Calculated properties

HSE06 on r²SCAN geometries predicts that interstitial H (charge 0; as H on metal; nearest metals Zn at 1.8 Å, Zn at 1.8 Å, Ga at 3.1 Å, In at 3.1 Å and Zn at 3.2 Å) in amorphous In-Ga-Zn oxide (In:Ga:Zn = 1:1:4) (remark: not checked against measurements; a learned potential made the glass; the structure isn't a minimum in HSE06; this form is never the stable one in HSE06) has an rms width of the whole ESR spectrum from In, Ga and H hyperfine coupling of 15.2 mT, an RMS field spread σ$_{B}$ of the whole In, Ga and H EPR hyperfine pattern about its center of gravity (largest single-nucleus contribution excluded) of 5.8 mT and an unpaired-spin participation ratio relative to the cell size (about 160 atoms) of 0.039.

LAK on r²SCAN geometries predicts that an O vacancy (charge +1; the missing O was bonded to 1 In, 2 Ga and 1 Zn; nearest metals Ga at 1.9 Å, Ga at 2.1 Å, In at 2.3 Å, Zn at 2.5 Å and Ga at 2.9 Å) in amorphous InGaZnO4 of low density (4.75 g/cm³) (remark: not checked against measurements; a learned potential made the glass; this form is never the stable one in HSE06) has an rms width of the whole ESR spectrum from In, Ga and H hyperfine coupling of 100.7 mT, an RMS field spread σ$_{B}$ of the whole In, Ga and H EPR hyperfine pattern about its center of gravity (largest single-nucleus contribution excluded) of 26.4 mT and an unpaired-spin participation ratio relative to the cell size (about 170 atoms) of 0.039.

LAK on r²SCAN geometries predicts that an O vacancy (charge +1; the missing O was bonded to 3 Ga; nearest metals Ga at 1.6 Å, Ga at 1.8 Å, Ga at 1.9 Å, Ga at 3.3 Å and Zn at 3.5 Å) in Ga-Zn-O in the amorphous phase (Ga:Zn at. ratio 2:1) (remark: not checked against measurements; a learned potential made the glass; it may ionize in a larger cell; this form is never the stable one in HSE06) has an rms width of the whole ESR spectrum from In, Ga and H hyperfine coupling of 59.0 mT, an RMS field spread σ$_{B}$ of the whole In, Ga and H EPR hyperfine pattern about its center of gravity (largest single-nucleus contribution excluded) of 22.6 mT and an unpaired-spin participation ratio relative to the cell size (about 170 atoms) of 0.060.

LAK on r²SCAN geometries gives an O vacancy (charge +1; the missing O was bonded to 2 In, 1 Ga and 1 Zn; nearest metals In at 2.0 Å, In at 2.0 Å, Ga at 2.2 Å, Zn at 2.5 Å and Zn at 3.6 Å) in amorphous In-Ga-Zn oxide (In:Ga:Zn = 1:3:2) (remark: not checked against measurements; a learned potential made the glass; this form is never the stable one in HSE06) an rms width of the whole ESR spectrum from In, Ga and H hyperfine coupling of 410.8 mT, an RMS field spread σ$_{B}$ of the whole In, Ga and H EPR hyperfine pattern about its center of gravity (largest single-nucleus contribution excluded) of 94.3 mT and an unpaired-spin participation ratio relative to the cell size (about 170 atoms) of 0.045.